Computed values

crystal; symmetry; system; functional; remark; result
(100)-oriented SnSi₄C surface; No. 44; 7.1 Å film; PBEsol+D3; doubtful: it includes the strain energy of another functional's geometry; surface energy 1.15 J/m2
Hf₃GaN₂; No. 194; point defect Bᵢ×, 48-atom cell; r2SCAN+SOC; -; density of states within about 0.4 eV of the Fermi level 0.274 states/eV per atom
In₃BN₄; No. 186; point defect P_N (site 1 of 2), 1 in 16; r2SCAN+SOC; -; calculated gap between filled and empty levels 0.000 eV
ScO₂ (scandium dioxide); No. 12; (010) face, 5.0 Å film; DFT (PBEsol); -; ionization energy 4.34 eV
ZrCoNiZn; No. 216; -; r2SCAN meta-GGA; -; volume 13.6 Å³/atom
(110)-oriented TaW₂Mo surface; No. 225; 4.5 Å film; SOGGA; -; density of states within about 0.2 eV of the Fermi level 0.956 states/eV per atom
(112̄0)-oriented Rh₃Cu surface; No. 166; 8.0 Å film; BEEF-vdW; -; work function 4.65 eV
MoO3-II; P21/m; P substituting for Mo, 6.25% P; r2SCAN+rVV10; -; "lattice constant a 3.923 Å; lattice constant b 3.606 Å; lattice constant c 7.272 Å; mean distance from the doped site to its 4 nearest neighbours 1.556 Å; change in volume per atom 1.317 %"
In8P3As2Sb3; Cm; neutral In vacancy (site 3 of 8), 48-atom cell, from the pure elements; MACE-MPA-0 (machine-learned potential); -; defect formation energy 2.72 eV
Cs₂PbCrCl₆; No. 87; point defect Sb_Pb, 1 in 4; AM05; -; "density of states within about 0.4 eV of the Fermi level 0.166 states/eV per atom; spin polarisation near the Fermi level 99.09 %; net spin moment of the cell 17 μB; largest spin moment on one atom 3.664 μB"
Y₆MoO₁₂; No. 148; point defect S_O (next to 4 Y), 1 in 36; HSE06 hybrid DFT; doubtful: the cell isn't fully relaxed; substitution energy 4.55 eV
(112̄0)-oriented TaTi₂SiC₄ surface; No. 156; 4.9 Å film; MACE-MPA-0 (machine-learned potential); -; surface energy 1.91 J/m2
YMn2B2; I4/mmm; neutral Mn-on-Y antisite, 25-atom cell; DFT (PBEsol); -; "density of states within about 0.4 eV of the Fermi level 0.722 states/eV per atom; spin polarisation near the Fermi level 32.83 %; net spin moment of the cell 12.4 μB; largest spin moment on one atom 3.662 μB"
IrGa₂; No. 189; point defect In_Ga (12-fold site), 1 in 18; r2SCAN meta-GGA; -; density of states within about 0.4 eV of the Fermi level 0.280 states/eV per atom
AgRhF4; Cmmm; Pd substituting for Rh, 25% Pd; HSE06 hybrid DFT; -; "calculated gap between filled and empty levels 0.548 eV; net spin moment of the cell 1 μB; largest spin moment on one atom 0.809 μB"
In₂S₃ (indium sulfide); No. 55; point defect Br_S (site 2 of 3), 1 in 24; optB88-vdW; doubtful: it includes the strain energy of another functional's geometry; substitution energy 0.34 eV